When the Pd-In-Hf compound Pd₂InHf (P4/mmm) (using the Pd₂InAl cell parameters) is calculated with WC+SOC, the density of states within about 0.2 eV of the Fermi level is 0.681 states/eV per atom and the mean Fermi velocity is 4.542 10⁵ m/s.